Calculated properties

PBEsol ΔSCF on r2SCAN geometries run on amorphous Al2O3 layer between (110)-oriented molybdenum electrodes with an additional 6.2 oxygen atoms per square nanometre, Mo atom (bonded to 1 O at 2.13 Å, 1 B at 2.17 Å and 8 Mo at 2.46 to 3.01 Å; bonded to the added B; 0.3 Å into the electrode from the electrode's outer plane) at interstitial B (1.2 Å outside the electrode's outer plane) in a stack (remark: atoms' shifts narrowly missed their lab check; one small model of the interface; the stack has a lower, rebuilt form; includes a wider rearrangement of the stack; atoms move off their sites) finished: Mo 3d5/2 BE (vs. EF, calibrated to one measured line) = 227.78 eV, EB(Mo 3d) − mean EB(Mo 3d, defect-free electrode interior) = -0.35 eV, initial-state Mo 3d CLS vs. the mean electrode-interior line without the defect = -0.27 eV, final-state (FS) part of the molybdenum 3d photoemission shift from the average line inside the electrode before the defect is introduced = -0.08 eV
RPBE//r2SCAN+rVV10 run on otherwise clean Si(001)-(2×1) with all first-layer atoms being Ge, reaction Si2H5* → SiH(SiH3)* + H* (decomposition of an adsorbed fragment; the group's H moves to a surface Ge atom that is two bonds from its site, and its Si atom bonds to a surface Ge atom that is two bonds from its site) at the two atoms of one dimer (Ge-Si2H5 and Ge-H), 2.36 nm² cell (remark: not checked against measurements; a state with two lone dangling bonds may have a lower, spin-polarized form; the reference surface relaxed to a lower form) finished: ΔE_rxn = 0.26 eV